According to PBEsol on HSE06 geometries, a B_Si-Co_i pair in diamond cubic silicon (charge 0, spin 1, about C3v symmetry, nucleus: Co with 1 B at 2.17 Å and 9 Si at 2.44 to 2.79 Å, part of the defect and with the most spin) has a local spin population from Voronoi analysis of 1.287 electrons.
At the DD-RSH-CAM level, the point defect Li_i in tetragonal zirconia (remark: a lower state may be missing; this method missed its lab check on levels) shows a PL FWHM (300 K, hole capture, initial charge 0) of 0.66 eV.
According to ωB97X-D3(BJ), gaseous SiCl2(CH2CH2CH3)(NHSiH2NHSiH2Cl) has a dipole moment μ of 1.77 D.
At the r²SCAN+rVV10 level, a T-phase (P42/nmc) HfO2 (112) film with 8 layers of metal ions and vacuum on both sides (planes indexed in a 3.6 Å × 3.6 Å × 5.2 Å cell, peroxide-type O adatom coverage of 1 per 36 Å² cell on each face) (remark: not checked against measurements) shows a tensile surface stress along the 5.04 Å in-plane lattice vector (compression negative) of -2.25 N/m, a surface stress ⊥ 5.04 Å cell edge (+ tensile, − compressive) of 6.68 N/m and an unsigned shear surface stress along the cell's 5.04 Å side of 0.22 N/m.
According to scalar-relativistic PBE0, an isolated system of one neutral tin atom and one neutral lead atom (lowest-energy state found, with respect to the isolated atoms) (remark: not checked against measurements; lacks spin-orbit coupling, which matters here) has a pair potential V(r) at r = 2 Å of 3.193 eV, a pair potential V(r) at r = 2.2 Å of 0.020 eV and a pair potential V(r) at r = 2.4 Å of -1.482 eV.
According to PBE0-D3(BJ)//ωB97X-D3(BJ), the AlH⁺ + SH⁻ channel in the electron-impact ion-pair dissociation of gas-phase AlH(SH) (remark: not checked against measurements) has a thermochemical threshold at 0 K of 8.71 eV.
At the harmonic transition-state theory on r²SCAN+rVV10//rev-vdW-DF2 level, the reaction AlH2Cl* → AlH2* + Cl* on Al/Sc-terminated Al3Sc(111) (remark: the same calculation in rev-vdW-DF2 missed its lab check on barriers; the saddle has no imaginary mode on a rigid slab) shows a log10 of the forward rate coefficient in s⁻¹ at 200 °C of 11.3, a log10 of the forward rate coefficient in s⁻¹ at 300 °C of 11.6, a log10 of the forward rate coefficient in s⁻¹ at 400 °C of 11.7, a log₁₀(k_−1/s⁻¹), reverse step, per site with θ = 1 for each reacting adsorbate, T = 300 °C of 8.9 and a log10 of the reactive sticking coefficient at 300 °C of 0.0.
According to rev-vdW-DF2, atomic F adsorbed on Ru(0001) precovered with 7.9 O per nm² (1.02 nm² cell) has a net charge of the adsorbed species by Bader analysis of -0.58 e, a Δφ on adsorption of 0.39 eV and a highest-frequency harmonic mode of the adsorbate of 505 cm^-1.
According to rev-vdW-DF2, the reaction Ni(PF3)4(g) + 1/2 [AlI3]2(g) + 3/2 H2(g) → NiAl(s) + 4 PF3(g) + 3 HI(g) (remark: this method missed its lab check, putting depositions too far uphill) has a ΔE_elec of reaction of 3.81 eV, a ΔrG at 200 °C, pi = 1 bar for every gas of 0.48 eV, a ΔrG at 300 °C, pi = 1 bar for every gas of -0.13 eV and a ΔrG at 400 °C, pi = 1 bar for every gas of -0.74 eV.
According to PBE0-D3(BJ)//ωB97X-D3(BJ), the gas-phase dissociation InMe(hfac) → InMe + hfac (hfac: hexafluoroacetylacetonato) (remark: not checked against measurements) has a bond dissociation energy at 0 K of 2.73 eV.
At the r2SCAN level, P-doped 4H-SiC (P6₃mc, 1.3×10²¹ cm⁻³, 2.78% of Si sites substituted) (ordered neutral k-site dopants, 4 C neighbors, undoped-host lattice (r2SCAN), site sym. 3m, w/o SOC) (remark: the same calculation in HSE06 missed its lab check; another form is close in energy, and other methods may prefer it) shows a rigid-band optical mass m*_opt along c of the undoped crystal at matched electron density of 0.694 m_e and a Drude effective mass transverse to the c axis of the dopant-free host with the same number of electrons in rigid bands of 0.376 m_e.
According to HSE06, Sn_Ga with added H near the a-HfO2/a-InGa3Zn2O8 interface (1.4 Å from interface 1 on the amorphous InGa3Zn2O8 side) (remark: one site in one model; the passivant doesn't stay bonded at the defect) has a spin-only total magnetic moment of the supercell, charge state +2 of 0.00 μB.
According to PBEsol on HSE06 geometries, As on Al's site in α-Al2O3 (space group R-3c) (charge +1, spin 1/2, about C3 symmetry, nucleus: Al with 6 O at 1.83 to 2.02 Å, 2.73 Å from the atom with the most spin) (remark: this charge is never the stable one; the isotropic part lacks core polarization) has an isotropic component of the aluminum-27 hyperfine interaction of -3.08 MHz and an axial part b of the aluminum-27 hyperfine interaction (A∥ = A_iso + 2b) of 0.51 MHz.
At the PBE0-D3(BJ)//ωB97X-D3(BJ) level, dissociative electron attachment to gas-phase GeCl2I yielding I⁻ and GeCl2 (remark: not checked against measurements) shows a thermochemical threshold at 0 K of -2.03 eV.
At the RPBE level, a Ga dangling bond back-bonded to three N atoms near the interface of SiO2 on the polar faces of GaN (0.7 Å into the GaN from interface 1, the Ga face, (0001), of GaN against SiO2, total charge 0, reaction: Ga• + H2O → Ga-OH + H) (remark: one path at one site in one model; the released atom ends up bonded, not free; the end is hardly a minimum; more than one step, with one saddle converged; the end differs between HSE06 and r2SCAN; not checked against measurements) shows a backward barrier of 0.00 eV.
According to harmonic transition-state theory on RPBE//rev-vdW-DF2, the step in which adsorbed Al(CH3)3 and adsorbed RhCl(PF3)2 react to give adsorbed Al(CH3)3Cl and adsorbed Rh(PF3)2 on Al/Rh-terminated RhAl(110) (remark: a pose with a barely broken bond is lower; only an estimate, as no saddle converged) has a log₁₀(k_−1/s⁻¹), reverse step, per site with θ = 1 for each reacting adsorbate, T = 300 °C of 5.2.
At the LDA level, ferroelectric orthorhombic (Pca2_1) Hf0.5Zr0.5O2 with 3.12% uncompensated oxygen vacancies (per O site) ((111)-oriented film, ε = +2% (biaxial), one Hf16Zr16O62 special quasirandom structure, monodomain, x1 along the long cell axis, x3 along P referenced to fluorite) (remark: not checked against measurements) shows a piezoelectric tensor element e33 of -1.76 C/m2, a piezoelectric tensor element e31 of -1.54 C/m2, a piezoelectric tensor element e32 of -1.53 C/m2, a piezoelectric tensor element e15 of -0.24 C/m2 and a piezoelectric tensor element e24 of 0.77 C/m2.
At the DD-RSH-CAM level, the point defect Na_i in ζ-niobium pentoxide (remark: a lower state may be missing; this method missed its lab check on levels) shows a PL FWHM (300 K, hole capture, initial charge 0) of 0.67 eV.
According to PBE0-D3(BJ)//ωB97X-D3(BJ), the MoCl + NH2 dissociation channel of the isolated MoCl(NH2) molecule (remark: not checked against measurements) has a bond dissociation energy at 0 K of 3.31 eV.
According to HSE06 ΔSCF on r²SCAN geometries, a Ga atom (neighbours O at 1.81, 1.83 and 1.92 Å; H at 1.65 Å; nearest metal Zn at 3.06 Å; 1.65 Å from the defect) at an O vacancy holding two H (charge +2; as one H on metal and a hydroxyl; the missing O was bonded to 1 In, 1 Ga and 2 Zn; nearest metals Ga at 1.9 Å, Zn at 2.1 Å, Zn at 2.5 Å, In at 2.6 Å and Ga at 3.5 Å) in a-InGaZnO4 model prepared by cooling at 3 K/ps (remark: not checked against measurements; a learned potential made the glass; includes a lasting rearrangement of the glass; without the cell's charged background, about 0.2 eV higher per unit of positive charge) has a core-electron binding energy shift ΔCEBE of Ga 2p from the Ga mean in the defect-free film of -0.04 eV.
At the ωB97M-V without VV10//ωB97X-D3(BJ) level, gaseous NiO2 (name: nickel dioxide) (remark: not checked against measurements; a ground state's spin is unsure) shows a mean static electronic polarizability ⟨α⟩ of 4.96 Å³.
At the LDA on rescaled PBEsol geometries level, the step running along the [011] direction on the (100) facet of titanium nitride (space group Fm-3m, No. 225) ((5 -1 1) vicinal model, 7.4 Å terrace width, non-reconstructed one-layer step, energetically preferred edge termination in PBEsol halfway between the chemical potential limits, 3-coordinate N as its lowest-coordinated atom, nitrogen surplus of 0.5 atoms per edge repeat referenced to crystal and terraces) (remark: such dipoles came out smaller than the few measured ones) shows a step-induced dipole moment μ per edge repeat (μ > 0 lowers the work function) of -0.598 D.
According to r2SCAN, polar o-HfO2 co-doped on the cation sublattice with Al (6.25%) and Nb (6.25%) ((001) film, -2% biaxial strain, one Hf28Al2Nb2O64 SQS) (remark: not checked against measurements) has an εr^S (static, mean) of 20.9, a static dielectric constant normal to the film at fixed strain of 22.4, a mean high-frequency relative permittivity of 4.77, a clamped static relative permittivity along a (long axis) of 18.5, a static dielectric constant along b at fixed strain of 21.8 and a static relative permittivity εr along the polar c-axis at constant strain of 22.4.
According to r²SCAN+rVV10, Ruddlesden-Popper Sr4Zr3O10 (stress-free, space group P21/c, the ideal Ruddlesden-Popper cell's axes a ≤ b) (remark: not checked against measurements; the Ruddlesden-Popper cell can't hold tilts that may lower it) has a mean metal–anion–metal bridging angle between octahedra of 157.0 degrees and a maximum deviation of the cell angles from 90° of 0.3 degrees.